Compound & Space group & Theory & Result \\
\hline
rhombohedral Sr3Au2Te2 & R-3m, rhombohedral & r2SCAN meta-GGA & volume 32.6 Å³/atom \\
Na3Pt2H9 & P-3m1 & r2SCAN meta-GGA & net moment 0.00 μB/atom \\
Bi2S2IBr & Pmc21 & r2SCAN meta-GGA & mean electron mass 0.51 m_e \\
BaNbCoAs2 & I-4m2 & r2SCAN meta-GGA & energy of formation -0.78 eV/atom \\